DFT results

formula  space group  system  functional  remark  result  experiment
MoSn3Se8  P3m1  on the lattice of MoSn3S8  mTASK  doubtful  density of states within about 0.4 eV of the Fermi level 0.169 states/eV per atom  -
Ca₄Au₄AlCd  Pmmm, #47  -  PET-OMat-S (machine-learned potential)  -  formation energy -0.69 eV per atom  -
LaAlO₃  Imma, #74  -  DFT-HSE06  -  calculated smallest direct gap 5.283 eV  LaAlO3 (perovskite, R-3c): band gap 5.6 eV
W₆PtRh  P4/mmm, #123  -  DFT-PBEsol  -  volume 15.3 Å³ per atom  -
NbW5Mo  Fmm2  +1% biaxial strain in the (010) plane  DFT-r2SCAN  -  volume 16.3 Å³ per atom  -
Fe₄CoGa₅  P4/mmm, #123  +2% biaxial strain parallel to (001), zero out-of-plane strain  DFT-PBEsol  -  magnetic moment 0.26 μB per atom  -
LiNi₂  Pnma, #62  lattice parameters set to MgNi₂ values  DFT-HSE06  -  density of states within about 0.4 eV of the Fermi level 0.307 states/eV per atom; spin polarisation near the Fermi level -24.50 %; largest spin moment on one atom 0.828 μB  -
MnHg₃Se₄  P4̄3m, #215  under biaxial strain of +1% in the (111) plane  DFT-PBEsol  -  density of states within about 0.2 eV of the Fermi level 0.064 states/eV per atom; spin polarisation near the Fermi level 63.76 %; largest spin moment on one atom 4.151 μB; magnetocrystalline anisotropy (positive for an easy axis) 0.000 meV/atom; magnetocrystalline anisotropy per volume (positive for an easy axis) -0.002 MJ/m³; energy relative to the unstrained cell 1.307 meV/atom  -